First-principles data

When amine-functionalized monoclinic HfO2(001) with 3.8 NH2/nm² and 3.8 OH/nm², both in bridging sites, after HF adsorption at 0.9 molecules/nm² (1.05 nm² cell) is calculated with r2SCAN+rVV10 (remark: a rebuilt layer, which a real surface needn't reach; from a provisional projection; the starting surface has a lower form), the ICOHP(F-Hf), mean for added F bonded to 2 Hf is -3.73 eV and the mean BO(F–Hf) by ICOBI, added F bonded to 2 Hf is 0.37.